Relaxed structures from a DFT study of these cases:
- a 2-atom Mn cluster on Si(111), with one CH3 on each top Si atom
- a 3-atom Mn cluster on Si(111), with one CH3 on each top Si atom
- a 4-atom Mn cluster on Si(111), with one CH3 on each top Si atom
- a 5-atom Mn cluster on Si(111), with one CH3 on each top Si atom
- a 6-atom Mn cluster on Si(111), with one CH3 on each top Si atom

They can include metastable forms and reference structures, such as a clean host or a free molecule. Learned potentials proposed many of the starting structures, and made any amorphous part.

A slab (C9H36MnSi54, net moment 3 μB), relaxed in r2SCAN+rVV10 with the first 27 atoms held:
100
Lattice="11.531 0 0 -5.7655 9.9861 0 0 0 29.4" pbc="T T F"
H 1.919 1.111 2
H 5.762 1.111 2
H 9.606 1.111 2
H -0.003 4.44 2
H 3.841 4.44 2
H 7.684 4.44 2
H -1.925 7.769 2
H 1.919 7.769 2
H 5.762 7.769 2
Si 1.919 1.111 3.496
Si 5.762 1.111 3.496
Si 9.606 1.111 3.496
Si -0.003 4.44 3.496
Si 3.841 4.44 3.496
Si 7.684 4.44 3.496
Si -1.925 7.769 3.496
Si 1.919 7.769 3.496
Si 5.762 7.769 3.496
Si 3.841 0.002 4.28
Si 7.684 0.002 4.28
Si 11.528 0.002 4.28
Si 1.919 3.33 4.28
Si 5.762 3.33 4.28
Si 9.606 3.33 4.28
Si -0.003 6.659 4.28
Si 3.841 6.659 4.28
Si 7.684 6.659 4.28
Si 3.849 0.005 6.626
Si 7.677 0.004 6.628
Si 11.521 0.005 6.621
Si 1.928 3.333 6.629
Si 5.765 3.329 6.63
Si 9.599 3.337 6.628
Si 3.842 6.648 6.629
Si 0.002 6.655 6.64
Si 7.686 6.651 6.627
Si -0.005 2.231 7.391
Si 3.847 2.219 7.418
Si 7.685 2.22 7.419
Si 1.926 5.544 7.429
Si 5.767 5.545 7.419
Si -1.925 5.553 7.425
Si -3.849 8.881 7.373
Si -0.003 8.876 7.421
Si 3.832 8.872 7.392
Si -0.021 2.216 9.735
Si -3.941 8.934 9.709
Si 3.836 8.895 9.737
Si 3.866 2.203 9.77
Si 7.676 2.227 9.771
Si 1.99 5.507 9.776
Si 5.789 5.537 9.771
Si -1.924 5.599 9.774
Si -0.034 8.853 9.769
Si 1.909 1.143 10.538
Si 9.594 1.118 10.547
Si 5.735 7.762 10.54
Si -2.075 7.866 10.519
Si 5.775 1.076 10.571
Si 0.067 4.367 10.618
Si 3.887 4.413 10.579
Si 7.72 4.449 10.572
Si 2.018 7.742 10.622
Mn -0.033 6.676 10.883
C 1.918 1.101 12.444
C -1.94 7.822 12.441
C 5.808 7.775 12.445
C 5.781 1.09 12.48
C 9.615 1.093 12.453
C 0.051 4.272 12.545
C 3.89 4.408 12.486
C 7.707 4.426 12.48
C 2.112 7.773 12.55
H 2.506 0.257 12.808
H 10.234 0.276 12.828
H 0.908 1.004 12.845
H 8.606 0.963 12.849
H 2.359 2.014 12.85
H 6.443 6.962 12.802
H -1.207 7.072 12.799
H 6.219 8.714 12.819
H -1.616 8.785 12.837
H 6.372 0.259 12.869
H 4.768 0.999 12.876
H 6.209 2.017 12.866
H 10.013 2.026 12.854
H 0.622 3.418 12.913
H 4.481 3.576 12.873
H 8.29 3.585 12.861
H -0.975 4.181 12.907
H 2.876 4.31 12.876
H 6.691 4.332 12.868
H 4.316 5.333 12.878
H 8.138 5.343 12.885
H 2.727 6.949 12.915
H -2.89 7.548 12.903
H 4.819 7.641 12.884
H 2.533 8.71 12.915
H 0.481 5.17 13.007
H 1.122 7.667 13.014

A slab (C9H36MnSi54, net moment 3 μB), relaxed in PBEsol with the first 27 atoms held:
100
Lattice="11.531 0 0 -5.7655 9.9861 0 0 0 29.4" pbc="T T F"
H 1.919 1.111 2
H 5.762 1.111 2
H 9.606 1.111 2
H -0.003 4.44 2
H 3.841 4.44 2
H 7.684 4.44 2
H -1.925 7.769 2
H 1.919 7.769 2
H 5.762 7.769 2
Si 1.919 1.111 3.496
Si 5.762 1.111 3.496
Si 9.606 1.111 3.496
Si -0.003 4.44 3.496
Si 3.841 4.44 3.496
Si 7.684 4.44 3.496
Si -1.925 7.769 3.496
Si 1.919 7.769 3.496
Si 5.762 7.769 3.496
Si 3.841 0.002 4.28
Si 7.684 0.002 4.28
Si 11.528 0.002 4.28
Si 1.919 3.33 4.28
Si 5.762 3.33 4.28
Si 9.606 3.33 4.28
Si -0.003 6.659 4.28
Si 3.841 6.659 4.28
Si 7.684 6.659 4.28
Si 3.851 0.009 6.624
Si 7.684 0.007 6.62
Si 11.528 0.001 6.619
Si 1.927 3.338 6.627
Si 5.763 3.33 6.627
Si 9.6 3.33 6.621
Si 3.837 6.646 6.627
Si 7.683 6.647 6.625
Si 0 6.657 6.636
Si -0.002 2.227 7.378
Si 3.844 2.224 7.413
Si 7.683 2.221 7.411
Si -1.924 5.543 7.409
Si 1.917 5.549 7.435
Si 5.762 5.545 7.415
Si -3.84 8.876 7.369
Si 0.006 8.881 7.403
Si 3.837 8.87 7.38
Si -0.023 2.203 9.718
Si -1.921 5.569 9.75
Si -3.93 8.923 9.704
Si -0.011 8.881 9.741
Si 3.839 8.89 9.72
Si 3.852 2.222 9.761
Si 7.671 2.233 9.759
Si 1.925 5.532 9.788
Si 5.769 5.538 9.765
Si 1.914 1.137 10.527
Si 9.586 1.114 10.531
Si 5.739 7.758 10.532
Si -2.031 7.858 10.479
Si 5.765 1.092 10.559
Si 0.021 4.348 10.613
Si 3.845 4.437 10.572
Si 7.709 4.454 10.56
Si 1.995 7.79 10.618
Mn -0.049 6.679 10.866
C 1.924 1.092 12.433
C 9.611 1.098 12.437
C -1.81 7.757 12.386
C 5.831 7.781 12.434
C 5.772 1.095 12.465
C 0.008 4.248 12.535
C 3.862 4.418 12.478
C 7.691 4.418 12.467
C 2.129 7.832 12.537
H -0.974 7.066 12.697
H 2.549 0.259 12.793
H 10.257 0.291 12.817
H 8.596 0.944 12.836
H 0.909 0.956 12.837
H 2.337 2.027 12.843
H 9.989 2.053 12.833
H 8.307 3.589 12.848
H 6.666 4.285 12.847
H 6.527 7.002 12.784
H -1.564 8.739 12.818
H 6.195 8.753 12.802
H 6.407 0.282 12.852
H 4.754 0.953 12.862
H 6.161 2.047 12.857
H 0.59 3.381 12.888
H 4.493 3.599 12.859
H -1.025 4.153 12.905
H 2.844 4.276 12.874
H 4.257 5.365 12.878
H 8.088 5.356 12.885
H 2.78 7.012 12.878
H -2.707 7.351 12.879
H 4.848 7.588 12.889
H 2.552 8.787 12.886
H 0.448 5.149 13.001
H 1.15 7.701 13.033

A slab (C9H36MnSi54, net moment 3 μB), relaxed in rev-vdW-DF2 with the first 27 atoms held:
100
Lattice="11.531 0 0 -5.7655 9.9861 0 0 0 29.4" pbc="T T F"
H 1.919 1.111 2
H 5.762 1.111 2
H 9.606 1.111 2
H -0.003 4.44 2
H 3.841 4.44 2
H 7.684 4.44 2
H -1.925 7.769 2
H 1.919 7.769 2
H 5.762 7.769 2
Si 1.919 1.111 3.496
Si 5.762 1.111 3.496
Si 9.606 1.111 3.496
Si -0.003 4.44 3.496
Si 3.841 4.44 3.496
Si 7.684 4.44 3.496
Si -1.925 7.769 3.496
Si 1.919 7.769 3.496
Si 5.762 7.769 3.496
Si 3.841 0.002 4.28
Si 7.684 0.002 4.28
Si 11.528 0.002 4.28
Si 1.919 3.33 4.28
Si 5.762 3.33 4.28
Si 9.606 3.33 4.28
Si -0.003 6.659 4.28
Si 3.841 6.659 4.28
Si 7.684 6.659 4.28
Si 3.839 0.008 6.632
Si 7.689 0.007 6.632
Si 11.529 0.001 6.644
Si 1.923 3.325 6.632
Si 5.763 3.329 6.638
Si 9.603 3.324 6.632
Si 3.846 6.657 6.633
Si 7.677 6.657 6.632
Si -0.003 6.659 6.658
Si -0.001 2.227 7.429
Si 3.844 2.223 7.438
Si 7.682 2.222 7.437
Si -1.943 5.538 7.418
Si 1.936 5.538 7.423
Si 5.762 5.544 7.438
Si -3.839 8.873 7.429
Si -0.001 8.899 7.419
Si 3.836 8.873 7.429
Si 0.002 2.223 9.786
Si 3.838 2.22 9.799
Si 7.687 2.217 9.798
Si -1.993 5.497 9.771
Si 2 5.507 9.778
Si 5.766 5.549 9.8
Si -3.844 8.873 9.785
Si 3.84 8.876 9.786
Si 0.001 8.966 9.772
Mn 0.003 6.655 10.097
Si 1.917 1.105 10.582
Si 5.762 1.14 10.623
Si 9.613 1.109 10.58
Si 3.869 4.425 10.625
Si 7.664 4.423 10.623
Si 5.763 7.77 10.582
Si 0.008 4.377 10.694
Si -1.977 7.789 10.68
Si 1.968 7.81 10.694
C 1.922 1.101 12.497
C 5.772 1.122 12.535
C 9.606 1.113 12.495
C 3.846 4.423 12.537
C 7.679 4.435 12.535
C 5.768 7.759 12.497
C -0.009 4.306 12.613
C -2 7.82 12.599
C 2.035 7.833 12.613
H 2.553 0.291 12.886
H 6.393 0.297 12.912
H 10.257 0.321 12.893
H 8.592 0.945 12.883
H 0.907 0.959 12.895
H 4.756 0.995 12.933
H 2.311 2.052 12.891
H 6.179 2.062 12.933
H 9.964 2.074 12.888
H 4.464 3.606 12.937
H 8.284 3.606 12.928
H 2.822 4.287 12.912
H 6.66 4.334 12.936
H 4.234 5.37 12.936
H 8.101 5.376 12.916
H 6.423 6.963 12.879
H 4.758 7.585 12.893
H 6.13 8.717 12.897
H 0.476 3.399 13.001
H -1.044 4.326 12.985
H 0.51 5.182 13.03
H 2.536 6.927 12.984
H -1.379 7.003 12.999
H -3.016 7.71 13.004
H 1.016 7.841 13.03
H 2.576 8.706 13.003
H -1.582 8.766 12.971

A slab (C9H36Mn2Si54, net moment 10 μB), relaxed in r2SCAN+rVV10 with the first 27 atoms held:
101
Lattice="11.531 0 0 -5.7655 9.9861 0 0 0 29.4" pbc="T T F"
H 1.919 1.111 2
H 5.762 1.111 2
H 9.606 1.111 2
H -0.003 4.44 2
H 3.841 4.44 2
H 7.684 4.44 2
H -1.925 7.769 2
H 1.919 7.769 2
H 5.762 7.769 2
Si 1.919 1.111 3.496
Si 5.762 1.111 3.496
Si 9.606 1.111 3.496
Si -0.003 4.44 3.496
Si 3.841 4.44 3.496
Si 7.684 4.44 3.496
Si -1.925 7.769 3.496
Si 1.919 7.769 3.496
Si 5.762 7.769 3.496
Si 3.841 0.002 4.28
Si 7.684 0.002 4.28
Si 11.528 0.002 4.28
Si 1.919 3.33 4.28
Si 5.762 3.33 4.28
Si 9.606 3.33 4.28
Si -0.003 6.659 4.28
Si 3.841 6.659 4.28
Si 7.684 6.659 4.28
Si 3.839 0.003 6.628
Si 7.685 0.002 6.628
Si 11.526 0.003 6.628
Si 1.918 3.331 6.629
Si 5.761 3.33 6.629
Si 9.606 3.329 6.628
Si -0.002 6.66 6.627
Si 3.839 6.66 6.628
Si 7.683 6.66 6.628
Si -0.004 2.221 7.414
Si 3.839 2.221 7.413
Si 7.683 2.22 7.412
Si -1.925 5.55 7.405
Si 1.918 5.55 7.413
Si 5.76 5.55 7.41
Si -3.849 8.879 7.41
Si -0.003 8.88 7.41
Si 3.84 8.879 7.415
Si -0.004 2.222 9.765
Si 3.838 2.222 9.763
Si 7.683 2.218 9.761
Si -1.922 5.549 9.752
Si 1.917 5.551 9.763
Si 5.756 5.553 9.759
Si -3.851 8.881 9.758
Si 0.001 8.882 9.759
Si 3.84 8.88 9.766
Si 7.682 4.443 10.53
Si -1.925 7.771 10.529
Si 1.918 1.112 10.555
Si 5.76 1.114 10.554
Si 9.606 1.113 10.557
Si -0.004 4.441 10.554
Si 3.837 4.441 10.554
Si 1.918 7.769 10.555
Si 5.762 7.769 10.555
C 7.699 4.449 12.443
C -1.934 7.764 12.442
C 1.919 1.107 12.461
C 5.759 1.115 12.46
C 9.604 1.114 12.463
C -0.007 4.44 12.46
C 3.836 4.441 12.459
C 1.909 7.769 12.461
C 5.763 7.763 12.46
H 5.361 2.054 12.85
H 3.228 3.623 12.85
H 7.1 3.629 12.845
H 8.725 4.334 12.806
H 7.299 5.389 12.832
H -2.505 6.907 12.811
H -0.921 7.694 12.843
H -2.395 8.676 12.829
H 1.307 0.292 12.851
H 5.143 0.304 12.854
H 8.998 0.294 12.854
H 2.93 0.985 12.853
H 6.769 0.991 12.854
H 10.616 0.998 12.855
H 1.519 2.044 12.854
H 9.198 2.048 12.857
H -0.608 3.617 12.85
H 1.005 4.329 12.853
H 4.847 4.323 12.853
H -0.417 5.37 12.859
H 3.431 5.375 12.851
H 5.149 6.949 12.852
H 1.289 6.959 12.85
H 2.917 7.639 12.858
H 6.772 7.632 12.858
H 1.516 8.71 12.85
H 5.368 8.7 12.857
Mn 8.256 4.886 15.532
Mn -2.559 7.368 15.567

A slab (C9H36Mn2Si54, net moment 10 μB), relaxed in r2SCAN+rVV10 with the first 27 atoms held:
101
Lattice="11.531 0 0 -5.7655 9.9861 0 0 0 29.4" pbc="T T F"
H 1.919 1.111 2
H 5.762 1.111 2
H 9.606 1.111 2
H -0.003 4.44 2
H 3.841 4.44 2
H 7.684 4.44 2
H -1.925 7.769 2
H 1.919 7.769 2
H 5.762 7.769 2
Si 1.919 1.111 3.496
Si 5.762 1.111 3.496
Si 9.606 1.111 3.496
Si -0.003 4.44 3.496
Si 3.841 4.44 3.496
Si 7.684 4.44 3.496
Si -1.925 7.769 3.496
Si 1.919 7.769 3.496
Si 5.762 7.769 3.496
Si 3.841 0.002 4.28
Si 7.684 0.002 4.28
Si 11.528 0.002 4.28
Si 1.919 3.33 4.28
Si 5.762 3.33 4.28
Si 9.606 3.33 4.28
Si -0.003 6.659 4.28
Si 3.841 6.659 4.28
Si 7.684 6.659 4.28
Si 3.84 0.002 6.629
Si 7.683 0.002 6.628
Si 11.528 0.002 6.628
Si 1.919 3.332 6.628
Si 5.759 3.332 6.628
Si 9.604 3.331 6.628
Si -0.005 6.66 6.629
Si 3.84 6.658 6.627
Si 7.682 6.66 6.628
Si -0.003 2.222 7.407
Si 3.839 2.221 7.414
Si 7.681 2.222 7.409
Si 5.762 5.55 7.415
Si -1.927 5.55 7.412
Si 1.918 5.551 7.412
Si -3.847 8.878 7.413
Si -0.004 8.879 7.414
Si 3.84 8.877 7.408
Si 0.001 2.223 9.754
Si 3.84 2.222 9.764
Si 7.679 2.223 9.757
Si 5.763 5.548 9.765
Si -1.929 5.552 9.761
Si 1.921 5.553 9.761
Si -3.848 8.878 9.763
Si -0.005 8.879 9.764
Si 3.842 8.871 9.757
Si 9.606 1.11 10.521
Si -0.004 4.444 10.539
Si 1.918 1.111 10.551
Si 5.761 1.111 10.554
Si 3.84 4.44 10.555
Si 7.685 4.439 10.556
Si -1.926 7.769 10.554
Si 1.918 7.771 10.554
Si 5.763 7.767 10.554
C 9.593 1.124 12.432
C -0.006 4.441 12.447
C 1.904 1.116 12.458
C 5.753 1.117 12.461
C 3.833 4.445 12.461
C 7.677 4.436 12.462
C -1.926 7.768 12.46
C 1.925 7.781 12.46
C 5.762 7.771 12.46
H 8.951 0.329 12.82
H 10.596 0.985 12.842
H 5.315 2.039 12.847
H 1.509 2.061 12.839
H 9.209 2.085 12.788
H -0.628 3.627 12.831
H 7.056 3.625 12.849
H 1.005 4.312 12.838
H -0.406 5.375 12.847
H 3.43 5.383 12.847
H 2.939 7.669 12.849
H 1.519 8.717 12.849
H 1.28 0.312 12.852
H 5.171 0.28 12.852
H 2.909 0.99 12.862
H 6.765 1.036 12.863
H 3.22 3.631 12.855
H 4.842 4.326 12.858
H 8.682 4.309 12.87
H 7.278 5.374 12.853
H 5.178 6.937 12.853
H -2.536 6.952 12.852
H 1.321 6.964 12.86
H -0.915 7.649 12.852
H 6.777 7.683 12.853
H -2.328 8.704 12.851
H 5.332 8.694 12.851
Mn 9.21 1.685 15.482
Mn -0.046 2.91 15.57

A slab (C9H36Mn2Si54, net moment 10 μB), relaxed in r2SCAN+rVV10 with the first 27 atoms held:
101
Lattice="11.531 0 0 -5.7655 9.9861 0 0 0 29.4" pbc="T T F"
H 1.919 1.111 2
H 5.762 1.111 2
H 9.606 1.111 2
H -0.003 4.44 2
H 3.841 4.44 2
H 7.684 4.44 2
H -1.925 7.769 2
H 1.919 7.769 2
H 5.762 7.769 2
Si 1.919 1.111 3.496
Si 5.762 1.111 3.496
Si 9.606 1.111 3.496
Si -0.003 4.44 3.496
Si 3.841 4.44 3.496
Si 7.684 4.44 3.496
Si -1.925 7.769 3.496
Si 1.919 7.769 3.496
Si 5.762 7.769 3.496
Si 3.841 0.002 4.28
Si 7.684 0.002 4.28
Si 11.528 0.002 4.28
Si 1.919 3.33 4.28
Si 5.762 3.33 4.28
Si 9.606 3.33 4.28
Si -0.003 6.659 4.28
Si 3.841 6.659 4.28
Si 7.684 6.659 4.28
Si 3.839 0.002 6.628
Si 7.685 0.003 6.628
Si 11.526 0.003 6.628
Si 1.917 3.331 6.628
Si 5.761 3.331 6.628
Si 9.606 3.331 6.627
Si -0.003 6.658 6.628
Si 3.84 6.659 6.629
Si 7.683 6.659 6.628
Si -0.005 2.221 7.413
Si 3.838 2.221 7.411
Si 7.684 2.222 7.411
Si -1.926 5.549 7.411
Si 5.761 5.55 7.413
Si 1.918 5.55 7.414
Si -3.849 8.879 7.409
Si -0.003 8.879 7.407
Si 3.839 8.878 7.413
Si -0.004 2.221 9.762
Si 3.837 2.223 9.76
Si 7.688 2.224 9.76
Si -1.925 5.545 9.76
Si 5.76 5.55 9.763
Si 1.918 5.55 9.765
Si -3.85 8.879 9.757
Si -0.001 8.879 9.755
Si 3.839 8.879 9.763
Si 5.762 1.114 10.535
Si -1.925 7.768 10.533
Si 1.917 1.111 10.551
Si 9.606 1.112 10.554
Si -0.003 4.439 10.554
Si 3.839 4.44 10.556
Si 7.682 4.442 10.554
Si 1.917 7.77 10.555
Si 5.76 7.769 10.551
C 5.754 1.109 12.444
C -1.931 7.786 12.441
C 1.903 1.106 12.457
C 9.599 1.112 12.46
C -0.006 4.441 12.46
C 3.84 4.435 12.462
C 7.685 4.445 12.46
C 1.909 7.772 12.461
C 5.757 7.77 12.458
H 1.29 0.285 12.837
H 5.127 0.293 12.814
H 8.992 0.293 12.849
H 6.761 0.976 12.843
H 5.351 2.044 12.839
H 9.19 2.046 12.85
H -2.556 6.988 12.845
H 5.147 6.954 12.849
H -2.329 8.743 12.795
H 5.355 8.706 12.849
H 2.909 0.989 12.87
H 10.609 0.997 12.857
H 1.494 2.037 12.854
H -0.617 3.626 12.851
H 3.247 3.605 12.852
H 7.079 3.627 12.854
H 1.005 4.32 12.852
H 4.854 4.335 12.852
H 8.698 4.33 12.85
H -0.407 5.378 12.851
H 3.419 5.362 12.856
H 7.279 5.38 12.85
H 1.3 6.955 12.852
H 6.768 7.649 12.853
H -0.926 7.67 12.852
H 2.919 7.656 12.857
H 1.502 8.707 12.853
Mn -2.757 9.04 15.433
Mn 5.325 0.188 15.639

A slab (C9H36Mn2Si54, net moment 2 μB), relaxed in r2SCAN+rVV10 with the first 27 atoms held:
101
Lattice="11.531 0 0 -5.7655 9.9861 0 0 0 29.4" pbc="T T F"
H 1.919 1.111 2
H 5.762 1.111 2
H 9.606 1.111 2
H -0.003 4.44 2
H 3.841 4.44 2
H 7.684 4.44 2
H -1.925 7.769 2
H 1.919 7.769 2
H 5.762 7.769 2
Si 1.919 1.111 3.496
Si 5.762 1.111 3.496
Si 9.606 1.111 3.496
Si -0.003 4.44 3.496
Si 3.841 4.44 3.496
Si 7.684 4.44 3.496
Si -1.925 7.769 3.496
Si 1.919 7.769 3.496
Si 5.762 7.769 3.496
Si 3.841 0.002 4.28
Si 7.684 0.002 4.28
Si 11.528 0.002 4.28
Si 1.919 3.33 4.28
Si 5.762 3.33 4.28
Si 9.606 3.33 4.28
Si -0.003 6.659 4.28
Si 3.841 6.659 4.28
Si 7.684 6.659 4.28
Si 3.844 0.01 6.623
Si 7.703 0.014 6.62
Si 1.914 3.335 6.634
Si 5.758 3.332 6.63
Si 9.605 3.31 6.619
Si -0.009 6.663 6.642
Si 3.833 6.659 6.634
Si 7.673 6.652 6.623
Si -5.762 9.985 6.636
Si -0.001 2.221 7.424
Si 3.837 2.227 7.417
Si 7.678 2.227 7.422
Si -1.943 5.522 7.378
Si 5.751 5.547 7.422
Si 1.916 5.55 7.443
Si -3.831 8.87 7.405
Si 0.016 8.906 7.382
Si 3.844 8.875 7.422
Si -2 5.499 9.713
Si -3.864 8.888 9.75
Si 0.007 8.971 9.721
Si 0 2.236 9.777
Si 3.83 2.222 9.769
Si 7.684 2.224 9.776
Si 1.971 5.524 9.82
Si 5.755 5.553 9.775
Si 3.83 8.868 9.773
Mn -0.02 6.677 10.133
Si 1.917 1.105 10.559
Si 5.754 1.143 10.582
Si 9.607 1.108 10.552
Si 3.861 4.42 10.603
Si 7.656 4.437 10.588
Si -1.987 7.801 10.622
Si 5.768 7.771 10.558
Si -0.037 4.392 10.721
Si 1.956 7.818 10.731
C 1.97 0.998 12.459
C 5.745 1.101 12.48
C 9.538 1.122 12.452
C 3.815 4.375 12.501
C 7.67 4.515 12.488
C 5.933 7.758 12.45
C -0.066 4.102 12.614
Mn -0.683 7.092 12.617
C 2.288 7.907 12.617
H 6.933 7.406 12.717
H 2.59 0.149 12.761
H 8.573 0.754 12.802
H 9.671 2.131 12.838
H 2.812 4.112 12.845
H 8.178 5.423 12.827
H 3.234 8.408 12.83
H 6.419 0.329 12.853
H 10.313 0.493 12.893
H 0.973 0.841 12.874
H 4.746 0.888 12.864
H 2.384 1.902 12.908
H 6.079 2.054 12.894
H 0.223 3.08 12.867
H 4.507 3.63 12.896
H 8.179 3.655 12.925
H 6.653 4.544 12.884
H 4.073 5.343 12.932
H 5.204 7.106 12.93
H 5.819 8.759 12.867
H -1.062 4.274 13.031
H 2.342 6.898 13.033
H 0.623 4.773 13.136
H 1.512 8.439 13.177
C -0.7 7.095 14.67
H -1.477 6.431 15.067
H 0.254 6.757 15.092
H -0.895 8.093 15.079

A slab (C9H36Mn2Si54, net moment 10 μB), relaxed in r2SCAN+rVV10 with the first 27 atoms held:
101
Lattice="11.531 0 0 -5.7655 9.9861 0 0 0 29.4" pbc="T T F"
H 1.919 1.111 2
H 5.762 1.111 2
H 9.606 1.111 2
H -0.003 4.44 2
H 3.841 4.44 2
H 7.684 4.44 2
H -1.925 7.769 2
H 1.919 7.769 2
H 5.762 7.769 2
Si 1.919 1.111 3.496
Si 5.762 1.111 3.496
Si 9.606 1.111 3.496
Si -0.003 4.44 3.496
Si 3.841 4.44 3.496
Si 7.684 4.44 3.496
Si -1.925 7.769 3.496
Si 1.919 7.769 3.496
Si 5.762 7.769 3.496
Si 3.841 0.002 4.28
Si 7.684 0.002 4.28
Si 11.528 0.002 4.28
Si 1.919 3.33 4.28
Si 5.762 3.33 4.28
Si 9.606 3.33 4.28
Si -0.003 6.659 4.28
Si 3.841 6.659 4.28
Si 7.684 6.659 4.28
Si -0.002 0.003 6.628
Si 3.841 0.003 6.627
Si 7.683 0.003 6.628
Si 1.918 3.329 6.628
Si 5.762 3.329 6.628
Si 9.606 3.33 6.629
Si -0.004 6.659 6.628
Si 3.84 6.659 6.628
Si 7.685 6.659 6.628
Si -0.004 2.221 7.414
Si 3.84 2.221 7.413
Si 7.684 2.221 7.415
Si -1.925 5.549 7.414
Si 1.918 5.549 7.41
Si 5.763 5.548 7.409
Si -3.845 8.879 7.409
Si -0.004 8.879 7.411
Si 3.84 8.88 7.407
Si -0.004 2.221 9.764
Si 3.84 2.22 9.763
Si 7.684 2.221 9.765
Si -1.926 5.549 9.764
Si 1.917 5.548 9.758
Si 5.763 5.545 9.757
Si -3.843 8.881 9.758
Si -0.007 8.881 9.761
Si 3.838 8.882 9.754
Si 3.839 4.44 10.548
Si 1.917 7.77 10.538
Si 5.762 7.768 10.528
Si 1.917 1.112 10.554
Si 5.762 1.112 10.555
Si 9.606 1.111 10.555
Si -0.003 4.44 10.555
Si 7.684 4.44 10.556
Si -1.925 7.768 10.554
C 1.931 7.762 12.445
C 5.762 7.775 12.44
C 1.918 1.109 12.461
C 5.764 1.112 12.461
C 9.606 1.106 12.461
C 0.002 4.439 12.461
C 3.842 4.443 12.455
C 7.681 4.448 12.462
C -1.922 7.769 12.46
H 0.6 3.614 12.85
H 2.827 4.343 12.847
H 4.266 5.372 12.846
H 2.543 6.93 12.809
H 6.349 6.941 12.833
H -1.314 6.951 12.849
H 4.741 7.683 12.823
H -1.517 8.704 12.85
H 6.188 8.705 12.822
H 2.525 0.291 12.852
H 6.372 0.295 12.852
H 10.218 0.291 12.853
H 0.906 0.994 12.854
H 4.752 0.995 12.854
H 8.596 0.981 12.854
H 2.323 2.044 12.853
H 6.169 2.047 12.851
H 10.005 2.042 12.854
H 4.437 3.619 12.854
H 8.277 3.623 12.857
H -1.01 4.334 12.856
H 6.669 4.348 12.858
H 0.419 5.369 12.854
H 8.1 5.378 12.85
H 0.926 7.64 12.852
H -2.933 7.651 12.856
H 2.351 8.684 12.85
Mn 3.144 6.438 15.531
Mn 5.359 7.774 15.587

A slab (C9H36Mn2Si54, net moment 10 μB), relaxed in r2SCAN+rVV10 with the first 27 atoms held:
101
Lattice="11.531 0 0 -5.7655 9.9861 0 0 0 29.4" pbc="T T F"
H 1.919 1.111 2
H 5.762 1.111 2
H 9.606 1.111 2
H -0.003 4.44 2
H 3.841 4.44 2
H 7.684 4.44 2
H -1.925 7.769 2
H 1.919 7.769 2
H 5.762 7.769 2
Si 1.919 1.111 3.496
Si 5.762 1.111 3.496
Si 9.606 1.111 3.496
Si -0.003 4.44 3.496
Si 3.841 4.44 3.496
Si 7.684 4.44 3.496
Si -1.925 7.769 3.496
Si 1.919 7.769 3.496
Si 5.762 7.769 3.496
Si 3.841 0.002 4.28
Si 7.684 0.002 4.28
Si 11.528 0.002 4.28
Si 1.919 3.33 4.28
Si 5.762 3.33 4.28
Si 9.606 3.33 4.28
Si -0.003 6.659 4.28
Si 3.841 6.659 4.28
Si 7.684 6.659 4.28
Si -0.002 0.002 6.628
Si 3.843 0.002 6.628
Si 7.683 0.002 6.627
Si 1.919 3.33 6.629
Si 5.761 3.328 6.627
Si 9.607 3.33 6.628
Si -0.002 6.659 6.628
Si 3.839 6.659 6.627
Si 7.685 6.658 6.628
Si -0.003 2.221 7.414
Si 3.84 2.22 7.414
Si 7.684 2.221 7.411
Si -1.923 5.55 7.411
Si 1.919 5.549 7.414
Si 5.761 5.548 7.405
Si -3.844 8.879 7.409
Si -0.002 8.878 7.415
Si 3.839 8.88 7.408
Si -0.003 2.221 9.764
Si 3.84 2.22 9.764
Si 7.683 2.217 9.761
Si 1.918 5.549 9.765
Si 5.759 5.543 9.752
Si -1.922 5.551 9.76
Si -3.84 8.881 9.757
Si -0.004 8.877 9.766
Si 3.834 8.882 9.756
Si 7.684 4.44 10.536
Si 5.762 7.768 10.514
Si 1.917 1.111 10.556
Si 5.761 1.111 10.556
Si 9.606 1.113 10.554
Si -0.004 4.44 10.556
Si 3.839 4.439 10.556
Si -1.924 7.767 10.557
Si 1.919 7.767 10.555
C 7.673 4.465 12.447
C 5.76 7.769 12.43
C 1.914 1.099 12.462
C 5.764 1.114 12.461
C 9.598 1.12 12.46
C -0.005 4.44 12.461
C 3.842 4.428 12.461
C -1.91 7.768 12.462
C 1.934 7.768 12.462
H 8.583 1.008 12.847
H 10.002 2.056 12.848
H 4.452 3.609 12.847
H 6.653 4.382 12.831
H 8.1 5.402 12.816
H 2.533 6.941 12.848
H -1.286 6.959 12.845
H 6.397 6.965 12.814
H 4.745 7.62 12.81
H -1.511 8.707 12.849
H 6.138 8.723 12.811
H 2.512 0.272 12.85
H 6.372 0.297 12.853
H 10.2 0.304 12.864
H 0.899 0.99 12.851
H 4.753 0.997 12.855
H 2.326 2.027 12.861
H 6.168 2.05 12.851
H 0.592 3.614 12.853
H 8.259 3.642 12.862
H -1.018 4.337 12.854
H 2.83 4.303 12.852
H 0.413 5.369 12.853
H 4.243 5.357 12.871
H -2.911 7.638 12.88
H 0.924 7.663 12.862
H 2.353 8.698 12.851
Mn 5.87 7.616 15.365
Mn 7.267 5.449 15.635
